Simulation summary

| formula | case | method | remark | smallest-magnitude principal component of A(²⁷Al) [MHz] | intermediate-magnitude principal value of the ²⁷Al hyperfine tensor [MHz] | largest-magnitude principal value of the ²⁷Al hyperfine tensor [MHz] |
|---|---|---|---|---|---|---|
| corundum (aluminum(III) oxide) | complex formed by nitrogen substituting for oxygen and nitrogen substituting for oxygen, charge -1, spin 1/2, about C1 symmetry, nucleus: Al with 5 O at 1.87 to 1.98 Å and 1 N at 1.99 Å, 4.58 Å from the atom with the most spin | HSE06 | the isotropic part lacks core polarization | 43.2 | 43.3 | 60.4 |
| w-aluminium nitride | complex formed by a nitrogen vacancy and carbon substituting for nitrogen, charge +1, spin 1/2, about Cs symmetry, nucleus: Al with 2 N at 1.84 Å and 1 C at 1.85 Å, 3.47 Å from the atom with the most spin | HSE06 | the isotropic part lacks core polarization | -14.0 | -24.4 | -26.8 |